Simulation summary

CF adsorbed on Cl-terminated Si(100)-(2×1) with one Cl per dimer atom, coverage 0.85 per nm², reacted: its C on 2 Si, inserted into a surface bond, and in the surface 1 Si-Si bond opened by r2SCAN+rVV10 (remark: not checked against measurements; other products may be lower) → reactive adsorption energy E_ads vs. gas-phase adsorbate (more negative = stronger binding) -3.32 eV
hexafluorobutadiene adsorbed on dried amorphous SiO2, with strained, exposed Si and 1.4 free OH per nm², coverage 0.69 per nm², reacted: 1 of its C on 1 O, 1 of its C on 1 Si, inserted into a surface bond, and in the surface 1 Si-O bond opened by RPBE-D3//r2SCAN+rVV10 (remark: the same calculation in r2SCAN+rVV10 missed its lab check; one small patch, and a learned potential made the glass; the surface is metastable, as it has a lower form; other products may be lower) → reactive adsorption energy E_ads vs. gas-phase adsorbate (more negative = stronger binding) -1.52 eV
NH2 adsorbed on amorphous HfO2 with 6.7 OH per nm², coverage 0.84 per nm², reacted: NH3 (with H from the surface, on Hf) by rev-vdW-DF2//r2SCAN+rVV10 (remark: not checked against measurements; one small patch, and a learned potential made the glass; other products may be lower) → reactive adsorption energy E_ads vs. gas-phase adsorbate (more negative = stronger binding) -1.25 eV
Br2 adsorbed on Ir(111), with a quarter layer of O in fcc hollows (2×2), coverage 0.98 per nm², reacted: split into 2 × Br (on Ir), 1 Br-Br bond opened by RPBE (remark: not checked against measurements; other products may be lower) → reactive adsorption energy E_ads vs. gas-phase adsorbate (more negative = stronger binding) -1.90 eV
CF3COOH adsorbed on Ru(0001) bearing a monolayer H overlayer in fcc hollows, coverage 0.99 per nm², reacted: C2H2O2F3 (with H from the surface, on Ru) by r2SCAN+rVV10 (remark: not checked against measurements; other products may be lower) → reactive adsorption energy E_ads vs. gas-phase adsorbate (more negative = stronger binding) -0.58 eV
acetic acid adsorbed on hydroxylated wurtzite ZnO(0001), with 5.6 bridging OH per nm², coverage 0.92 per nm², reacted: split into C2H3O2 (on Zn) and H (on O), 1 O-H bond opened by HSE06-D3//r2SCAN+rVV10 (remark: not checked against measurements; the slab has an unscreened polarization field; other products may be lower) → reactive adsorption energy E_ads vs. gas-phase adsorbate (more negative = stronger binding) -2.22 eV
trisilylamine adsorbed on bare Si0.5Ge0.5(100), with buckled dimers (p(2×2)), coverage 0.82 per nm², reacted: split into SiH3 (on Ge) and Si2NH6 (on Si), 1 Si-N bond opened by HSE06-D3//r2SCAN+rVV10 (remark: the same calculation in r2SCAN+rVV10 missed its lab check; one random arrangement of the alloy; other products may be lower) → reactive adsorption energy E_ads vs. gas-phase adsorbate (more negative = stronger binding) -2.35 eV
F2 adsorbed on Ge(100)-(2×1), with one Cl on each dimer atom, coverage 0.78 per nm², reacted: split into 2 × F (on Ge), 1 F-F bond opened by HSE06-D3//r2SCAN+rVV10 (remark: not checked against measurements; other products may be lower) → reactive adsorption energy E_ads vs. gas-phase adsorbate (more negative = stronger binding) -6.23 eV